Simulation summary

Formula & Space group & Case & Method & Density of states within about 0.4 eV of the Fermi level [states/eV per atom] \\
\hline
Au$_{4}$Cu$_{3}$Zn & C2/m, monoclinic & palladium substitutional on copper ($\mathrm{Pd_{Cu}}$) (next to 8 Au and 4 Zn), 1 in 12 & HSE & 0.246 \\